Simulation summary

formula	symmetry	system	theory	remark	O 1s EB(defective) − EB(pristine), initial state only, single atom, 3rd highest value of 3 kinds of site at 1.9 Å from the defect centre [eV]	oxygen 1s initial-state chemical shift in binding energy, referenced to the perfect lattice, for the atom with the 2nd highest value among 3 distinct kinds lying 1.9 Å from the centre of the defect [eV]	initial-state O 1s BE shift vs. pristine bulk (one atom at 1.9 Å from the defect center, highest-valued of 3 distinct environments there) [eV]	defect-induced change in the 1s binding energy of one oxygen atom 2.0 Å from the center of the defect (initial-state model, relative to the perfect crystal) [eV]	defect-induced change in the 1s binding energy of one oxygen atom 2.8 Å from the center of the defect (initial-state model, relative to the perfect crystal) [eV]	initial-state O 1s BE shift vs. pristine bulk (one atom at 2.9 Å from the defect center, lower-valued of 2 distinct environments there) [eV]
HfZrO4	Pc	Ta on Hf's site next to interstitial H, polar orthorhombic phase, Hf and Zr in alternate (001) planes, charge 0	DFT-r2SCAN	such values missed their lab check	0.03	0.34	0.51	0.22	0.14	-0.11